According to r²SCAN, a (101) film of CaCu4Zn4 (about 11 Å thick (on the ordered crystal's own axes), with Mn for the outermost Cu) has a density of states N(E) averaged over approximately EF ± 0.2 eV of 0.445 states/eV per atom, a spin polarization near the Fermi level of -6.84 % and a max. atomic spin moment ms of 4.343 μB.
According to HSE06, the Si_{In} defect in TlSe-type InGaTe2 (1 in 8) (remark: doubtful: it includes the strain energy of another functional's geometry) has a substitution energy E_sub of 2.94 eV.
According to HSE06, the Ir_{Rh} defect in Mg2RhAl3 (space group R-3m) (12.5% Ir) has a density of states N(E) averaged over approximately EF ± 0.4 eV of 0.288 states/eV per atom.
At the MACE-MPA-0 (machine-learned potential) level, Mn substituting for Au in Rb2AuBi (space group Cmcm) (1 in 8) shows a substitution energy E_sub of 1.54 eV.